r²SCAN run on Co2CaSi2 (space group I4/mmm) (remark: not checked against measurements) finished: share of the projected density of states at the Fermi level (Ca s orbitals) = 2 %, share of the projected density of states at the Fermi level (Ca p orbitals) = 1 %, share of the projected density of states at the Fermi level (Ca d orbitals) = 6 %, share of the projected density of states at the Fermi level (Co s orbitals) = 2 %, share of the projected density of states at the Fermi level (Co p orbitals) = 4 %, share of the projected density of states at the Fermi level (Co d orbitals) = 50 %
r²SCAN run on δ-Ga3Ni5, with the a axis shorter than b (remark: not checked against measurements) finished: share of the projected density of states at the Fermi level (Ni s orbitals) = 3 %, share of the projected density of states at the Fermi level (Ni p orbitals) = 1 %, share of the projected density of states at the Fermi level (Ni d orbitals) = 74 %, share of the projected density of states at the Fermi level (Ga s orbitals) = 2 %, share of the projected density of states at the Fermi level (Ga p orbitals) = 19 %